Calculated properties

| compound | space group | method | result |
|---|---|---|---|
| tetragonal InPd6V | No. 123 | DFT-PBEsol | DOS near EF (about ±0.2 eV) 0.551 states/eV per atom; spin polarisation in the vicinity of the Fermi level 25.98 %; largest on-site spin moment 0.198 μB |
| Cu2ZnGeS2Te2 | C2 | DFT (r2SCAN) | unit-cell parameter a 12.55 Å; lattice parameter b 5.650 Å; c 5.643 Å; mass per unit volume 5.387 g/cc; avg. NN distance rNN 2.368 Å; lattice angle β of the conventional cell 115.8 ° |